DFT results

According to harmonic transition-state theory on optB88-vdW//rev-vdW-DF2, *IrH(CO)₄ → *Ir(CO)₄ + *H on CO*-precovered Ir(111), 5.8 CO* nm⁻² (surface cell area 1.03 nm²) (remark: the same calculation in rev-vdW-DF2 missed its lab check on clean surfaces' barriers; the layer rearranges into a higher form than its reference, and a lower one may exist; only an estimate, as no saddle converged; may be too fast, as any rise to the separated fragments isn't counted) has a log10(s_r) at 300 °C, with s_r the reactive sticking coefficient without blocking by the layer of 0.0.